crystal & space group & case & functional & remark & near-Fermi-level density of states (DOS, window half-width ≈ 0.4 eV) [states/eV per atom] \\
\hline
ordered Ba0.5Sr0.5IrO3 & #156 & - & rSCAN & - & 0.437 \\
Y4SbAsSe2 & #10 & neutral arsenic on the selenium site (site 1 of 2), periodic cell with 32 atoms & MVS & - & 0.299 \\
Pd2AgSn & #123 & neutral silver monovacancy, periodic cell with 32 atoms & SG4 & - & 0.450 \\
NbWMoS6 & #156 & neutral niobium on the molybdenum site, periodic cell with 36 atoms & rev-vdW-DF2 & - & 0.348 \\
AgCuIn4 & #69 & zinc-for-copper substitution, 1 out of 4 & r2SCAN & doubtful: the average over energy may be far from the value at the Fermi level itself, and can even change the other way & 0.328 \\
TiNb2Sb & #131 & neutral niobium monovacancy, periodic cell with 32 atoms & r2SCAN+SOC & - & 0.961 \\
ordered RuGe0.125Si0.875 & #123 & neutral ruthenium monovacancy (next to 8 Si), periodic cell with 32 atoms & HISS & - & 0.188 \\
PtAl8 & I4/mmm & - & PBEsol & - & 0.392 \\